Calculated properties

- diamond cubic Si [No. 227], point defect Nb_Si, charge -1, spin 1, about Td symmetry, nucleus: Si with 3 Si at 2.34 Å and 1 Nb at 2.50 Å, 2.5 Å from the atom with the most spin, mean of 4 alike: DD-PBE0 on HSE06 geometries (remark: the isotropic part lacks core polarization) isotropic ²⁹Si hyperfine parameter A_iso 26.1 MHz, silicon-29 dipolar hyperfine coupling constant (A∥ − A_iso)/2 0.65 MHz